Computed values

1. CaSnBi2O8 [#35]: r²SCAN energy relative to the Cmmm order 8.287 meV/atom
2. ScInCS [#10]: HSE calculated band gap 0.00 eV
3. Cs5AuO2Se [#123]: LAK electron effective mass 1.00 electron masses
4. MgHg2Te3 [#44]: r²SCAN bulk modulus 39 GPa
5. K2ZnS2 [#72]: GGA-PBEsol electron effective mass 0.29 electron masses
6. RbSbTe2 [#160]: rMGGAC calculated smallest direct gap 1.740 eV
7. Sc2TaCo [#44]: r2SCAN-L density of states within about 0.2 eV of the Fermi level 0.826 states/eV per atom, mean Fermi velocity 2.719 10⁵ m/s
8. CdLaAu2Zn2 [#12], same cell size and shape as MgLaAu2Zn2: r²SCAN bulk modulus 93 GPa